Calculated properties

Compound	Symmetry	System	Theory	Result
alpha-Al$_2$O$_3$	R-3c	Cr$_{Al}$, charge -1, spin 2, about C1 symmetry, nucleus: O with 3 Al at 1.79 to 1.91 Å and 1 Cr at 2.04 Å, 2.04 Å from the atom with the most spin	PBEsol on HSE06 geometries	¹⁷O isotropic hyperfine coupling constant -7.75 MHz; anisotropic ¹⁷O hyperfine coupling constant b (A∥ = a + 2b) -0.88 MHz; ¹⁷O quadrupole coupling constant 2.16 MHz; integrated spin magnetization in the atom's Voronoi volume 0.085 electrons
monoclinic HfO2	P21/c	Nb on Hf's site next to Y on Hf's site, charge -1, spin 1/2, about C1 symmetry, nucleus: O with 1 Nb at 2.02 Å and 2 Hf at 2.07 to 2.12 Å, 2.02 Å from the atom with the most spin	PBEsol on HSE06 geometries	¹⁷O isotropic hyperfine coupling constant 3.97 MHz; anisotropic ¹⁷O hyperfine coupling constant b (A∥ = a + 2b) -3.51 MHz; integrated spin magnetization in the atom's Voronoi volume 0.034 electrons